Computed values

amorphous indium gallium zinc oxide with an atomic ratio of In:Ga:Zn = 10:1:1, O atom (bonded to 3 In; 3.92 Å from the defect) at interstitial H (charge -1; as H on metal; nearest metals In at 1.7 Å, In at 2.2 Å, Zn at 2.3 Å, Zn at 3.4 Å and In at 3.5 Å)
functional: LAK on r2SCAN geometries
remark: such values missed their lab check; a learned potential made the glass; usually not the lowest form at this charge; includes a lasting rearrangement of the glass
¹⁷O QCC (C_Q): 4.40 MHz

substitutional B at the Co site 2.1 Å below the Al/Co-terminated CoAl(110) surface, relaxed B position: off-site
functional: RPBE on rescaled rev-vdW-DF2 geometries
remark: the same calculation in rev-vdW-DF2 missed its lab check on pure metals
reaction energy for substituting B for Co, consuming BH3(g) and releasing 3/2 H2(g) and ferromagnetic Co(s): 0.96 eV

amorphous silicon oxyfluoride (SiOF) whose F atomic fraction is 7% (represented by Si36F8O68), reaction Si-F + H2O → Si-OH + HF of one molecule with one Si-F bond, attack at a single representative 1.58 Å bond, on a four-coordinate Si with F at 1.58 Å and O at 1.60, 1.60 and 1.63 Å, departing F bound to 1 Si
functional: r2SCAN+rVV10
remark: this method missed its lab check on reaction energies; the glass is a bond-switching model
Gibbs free energy of reaction at 25 °C with the byproduct released to the gas phase and each gas at 1 bar: 0.32 eV
Gibbs free energy of reaction at 400 °C with the byproduct released to the gas phase and each gas at 1 bar: 0.34 eV
Gibbs free energy of reaction at 900 °C with the byproduct released to the gas phase and each gas at 1 bar: 0.36 eV

non-crystalline InGaZnO4, O atom (bonded to 1 In, 1 Ga and 2 Zn; 3.01 Å from the defect) at an O vacancy (charge 0; the missing O was bonded to 1 In and 2 Ga; nearest metals Ga at 1.6 Å, Ga at 1.8 Å, In at 2.3 Å, Zn at 2.9 Å and Zn at 3.0 Å)
functional: LAK on r2SCAN geometries
remark: such values missed their lab check; a learned potential made the glass
¹⁷O QCC (C_Q): -1.40 MHz

aluminium nitride, Al_i, charge +1, Cs symmetry, local vibrational mode: the only one, mostly of atoms other than the defect's Al
functional: RPBE at r2SCAN's lattice
remark: may lie within the host's longitudinal optical band
harmonic frequency calculated in the 72-atom host supercell: 883 1/cm

hydroxylated monoclinic ZrO2(-111) facet bearing 4.5 bridging OH groups per square nanometer, bis(ethylcyclopentadienyl)ruthenium adsorbed on a full inhibitor layer of butanal (bound by butanal + H* → C4H9O*; 3.0 per nm²), 1.33 nm² supercell
functional: r2SCAN+rVV10
remark: not checked against measurements
E_ads of the molecule (negative = bound): -0.72 eV

bare tungsten(110), reaction AlCl3 → AlCl2* + Cl* at a full inhibitor layer of (dimethylamino)trimethylsilane (bound by SiMe3(NMe2) → SiC5H14N* + ½ H2; 2.0 per nm²), less one molecule per cell,, 1.48 nm² supercell
functional: r2SCAN+rVV10
remark: not checked against measurements
TS energy relative to separated reactants: -3.01 eV
Ea from the adsorbed state: 0.11 eV
adsorbed-product state energy with respect to the isolated reactants: -3.07 eV

ZrO2 (polar orthorhombic, Pca2_1) with Y on 6.25% of cation sites and O-site vacancies of which 1.56% of O sites are compensating and 3.12% uncompensated, stress-free, single Zr30Y2O61 special quasirandom structure, collective polarization reversal through the Pbcm intermediate with oxygen crossing the cation planes
functional: PBEsol
remark: not checked against measurements
energy barrier for polarization reversal: 124.5 meV per formula unit
ΔE between final and initial polarization states, E_final − E_initial, with dopants kept on their original sites: 18.5 meV per formula unit
half of the polarisation reversal 2P_s along the c-axis: 66.7 μC cm⁻²

surface reaction TiCl4* + AlH3* → AlH3Cl* + TiCl3* on the Al-terminated γ-TiAl(110) surface
functional: harmonic transition-state theory on rev-vdW-DF2
remark: this method missed its lab check on barriers; a bond is so stretched that an adsorbate may be little more than its pieces
log₁₀(k_−1/s⁻¹), reverse step, per site with θ = 1 for each reacting adsorbate, T = 300 °C: 7.0

Al3Sc (space group Pm-3m), La on Al's site, rich limits set by the pure elements or spontaneous vacancies, ignoring other compounds
functional: r2SCAN
remark: not checked against measurements
E_sol(La), Al-rich, μ_La = E_bulk(La): 3.07 eV
E_sol(La), Sc-rich, μ_La = E_bulk(La): 2.41 eV

gas-phase dissociative electron attachment e⁻ + HfCl(NMe2)2 → HfCl(NMe2) + NMe2⁻
functional: PBE0-D3(BJ)//ωB97X-D3(BJ)
remark: not checked against measurements; the spin-orbit correction may lower a closed shell slightly too much
Eth (thermochemical, 0 K): 3.56 eV

formation of 2 CH3* from C2H6* on the Si termination of TiSi(210) (cell axes ordered b < c < a)
functional: rev-vdW-DF2
length of the breaking C-C bond at the TS: 2.02 angstrom
imaginary frequency of the transition state (magnitude, rigid slab): 405 1/cm
Q_ads^TS (Bader, net): -0.49 e
ZPE(TS) − ZPE(reactant state): -0.15 eV

gallium mononitride, Va_N–Si_Ga, total magnetic moment 1 μB for q = +3 and 0 μB for q = +2, metastable configuration at q = +3
functional: DD-r2SCAN
remark: one charge is never the lowest (negative U); the pair isn't bound at some charges; from an extrapolated curve; such barriers missed their lab check, and real ones can be far lower
classical electron trapping barrier from configuration-coordinate potential energy curves, defect charge +3 before capture: 1.53 eV

diamond cubic Si (space group Fd-3m), interstitial Ca, in its lowest form at each charge
functional: HSE06
lowest principal elastic dipole moment at charge +1 and EF = Ev (positive sign: defect expands the lattice): 12.7 eV
P2 (principal elastic dipole components ordered P1 ≤ P2 ≤ P3, positive = expansive), q = +1, EF = E_VBM: 13.0 eV
elastic dipole tensor, max. principal value (q = +1, EF at VBM, > 0 for expansion): 13.0 eV

Ni impurity at the Σ5 (310)[001] symmetric tilt grain boundary in face-centered cubic Rh, Rh substitutional site, 2.3 Å off the boundary plane, 1 solute/0.91 nm²
functional: r2SCAN
remark: this method missed its lab check
solute binding energy relative to a substitutional site in bulk Rh, negative if bound: -0.01 eV

perovskite SrTiO3 with 4 Y for Sr and 4 Al for Ti in 8 formula units, one quasi-random cell, stress-free, space group P1, pseudocubic axes a ≤ b ≤ c
functional: LDA
remark: not checked against measurements; omits the quantum motion that keeps real SrTiO3 non-polar; includes local shifts around the defects
average polar shift of Ti in the a direction: 0.006 angstrom
mean polar displacement Δ_Ti along b: 0.006 angstrom
mean Ti polar displacement ⟨uc⟩: 0.015 angstrom

bond scission of adsorbed CHOH that gives HCO* and H* on platinum (111)
functional: RPBE//rev-vdW-DF2
remark: not checked against measurements
ΔrE for separately adsorbed species: -0.15 eV

(2×2)-O_fcc/Ir(111) at θ_O = 0.25, surface O atom (bonded to 2 Ir, and to Ru of the adsorbate; 0.4 Å above the adsorbate-free surface's top heavy atom) beside the adsorbed product of the step RuCp2 → Ru(C5H5)* + C5H5*, at a coverage of 0.98/nm²
functional: PBEsol ΔSCF on r2SCAN+rVV10 geometries
remark: its lab check passed, but had no case like this; the product may have lower forms
O 1s core-level binding energy relative to EF (calibrated against one experimental peak): 530.20 eV

clean C54 TiSi2(001) surface, surface Ti atom (bonded to H and 8 Si; level with the adsorbate-free surface's top heavy atom) beside reacted HBr (split into Br (on Ti) and H (on Si and Ti)), at a coverage of 0.64/nm²
functional: RPBE ΔSCF on r2SCAN+rVV10 geometries
remark: its lab check passed, but had no case like this; the thin slab distorts; the surface is metastable, as it has a lower form; other products may be lower
Ti 2p3/2 CLS relative to the substrate component: 0.47 eV

reaction Ru(CH2CHCHCH2)(PhEt)* → Ru(cyclo[C(CHCH3)CHCHCHCHCH])(CH2CHCHCH2)* + H* on Ru(0001), PhEt: ethylbenzene
functional: optB88-vdW//rev-vdW-DF2
remark: this method puts whole depositions too far uphill
ΔrE for separately adsorbed species: -1.06 eV

perovskite-phase SrTiO3 with Ca occupying 4 of the Sr sites in 8 formula units, one quasi-random cell, (001) film clamped to the lattice of SrMoO3, space group Pm, pseudocubic axes a ≤ b
functional: r2SCAN+rVV10
remark: not checked against measurements; the perovskite cell's tilts and polarity may come from its cation order; for one orientation of the dopants; the cell is polar, so this may be a frozen ferroelectric's response; omits the quantum motion that keeps real SrTiO3 non-polar; includes local shifts around the defects
ionic dipole moment per unit volume from formal charges: 36.6 μC cm⁻²

OH-terminated m-HfO2(-111) (terminal OH: 2.3 nm⁻², bridging OH: 2.3 nm⁻²), surface Hf atom (bonded to 6 O, and to N of the adsorbate; 1.8 Å below the adsorbate-free surface's top heavy atom) beside the adsorbed product of the step O-Hf(C5H5)(NMe2)2* + H2O → O-Hf(C5H5)(NMe2)(OH)* + HNMe2 (earlier: HfCp(NMe2)3 binds at O-H and loses NMe2 as HNMe2), at a coverage of 0.76/nm²
functional: r2SCAN+rVV10
remark: the product may have lower forms
d_min(Hf–O): 2.09 angstrom
max. Hf-O bond distance: 2.27 angstrom
Hf(surface)-N(adsorbate) bond distance: 2.42 angstrom

the gas-phase dissociative electron attachment e⁻ + NiCp → Ni⁻ + Cp
functional: r2SCAN-D4//ωB97X-D3(BJ)
remark: not checked against measurements
Eth (thermochemical, 0 K): 1.78 eV

Ca-doped polar orthorhombic Hf0.5Zr0.5O2 (Pca2₁) with Ca on 3.12% of cation sites and charge-compensating vacancies on 1.56% of O sites, single-domain (001) epitaxial film at +3% in-plane biaxial strain, single Zr16Hf15CaO63 SQS, 1 ∥ long axis, 3 ∥ polarization defined relative to the fluorite phase
functional: LDA
remark: not checked against measurements
e33: -2.32 C/m2
e31: -2.79 C/m2
e32: -1.99 C/m2
e15: -0.57 C/m2
e24: 0.44 C/m2